- Sr₃Ga₃Ge₂SbO₁₄ (space group P321): an estimate of Ce³⁺'s light (r2SCAN+U ΔSCF and a learned potential's force constants) estimated Ce³⁺ Stokes shift 0.45 eV, estimated bandwidth of each component of the Ce³⁺ emission doublet at room temperature 273 meV
- La₃YO₆ (space group R-3): an estimate of Ce³⁺'s light (r2SCAN+U ΔSCF and a learned potential's force constants) estimated Ce³⁺ Stokes shift 0.35 eV, estimated bandwidth of each component of the Ce³⁺ emission doublet at room temperature 254 meV